Simulation summary

Compound	Space group	Functional	Near-Fermi-level density of states (DOS, window half-width ≈ 0.4 eV) [states/eV per atom]
HfTa2V3C6	P4mm	HSE06	0.407